Compound; Space group; System; Theory; Remark; Result
Ti2Co3Al2; R3m; -; PET-OMat-S (machine-learned potential); -; E_f -0.15 eV atom⁻¹
V3CrFe10; Amm2; -; DFT-PBEsol; -; volume per atom 11.2 Å³ per atom
Ba4TaRu3O12; R-3m; -; DFT-PBEsol; -; "N(E) within ~0.4 eV of EF 0.430 states/eV per atom; spin polarization near the Fermi level -23.17 %; maximum spin magnetic moment on a single atom 0.501 μ_B"
Pb4S3Se; P21/m; -; PET-OMat-S (machine-learned potential); -; bulk modulus B0 49 GPa
TaSn2; P6422; (0001) surface, 14.8 Å film; HSEsol+SOC; -; electron work function 4.38 eV
TiSiC2; P-4m2; B_C center, substitution level 1/16; r2SCAN+rVV10; -; "cell spin magnetic moment 1 μ_B; maximum spin magnetic moment on a single atom 0.278 μ_B"
CsNaTe; P4/nmm; (100) slab, 10.5 Å thin film; DFT-PBEsol; -; calculated lowest direct bandgap 1.911 eV
TaWRu6; P4/mmm; neutral Va_Ta center, 32-atom host supercell, chemical potentials taken from the elemental phases; r2SCAN+rVV10; doubtful: it includes the strain energy of another functional's geometry; formation energy 5.00 eV
MoMnGaC; P-3m1; (11-20) surface, 7.4 Å film; DFT (r2SCAN); -; "mean distance to the closest neighbouring atom 2.153 Å; z_max − z_min of the slab's atomic positions 6.329 Å; minimum distance between any two atoms 1.944 Å"
VPt4; I4/m; (110) slab, 13.0 Å thin film; r2SCAN+SOC; doubtful: it includes the strain energy of another functional's geometry; surface energy σ 2.36 J m-2
ZnCPN; Fdd2; -; hybrid DFT (HSE06); -; volume per atom 18.6 Å³ per atom
beta-platinum(IV) oxide; -; (110) slab, 6.4 Å thin film; DFT (r2SCAN); -; VBM depth below vacuum 6.95 eV